Computed values

Task: estimate the DFT-r2SCAN result for Ni substituting for Pd (next to 1 In, 6 Pd and 7 Ti) in Ti2Pd3In (space group P-3m1) (1 in 18).
Answer: substitutional energy 0.4 eV

Task: estimate the Stillinger-Weber (force field) result for Cd2HgSeTe2 (space group Cm, monoclinic).
Answer: volume per atom 32 A^3/atom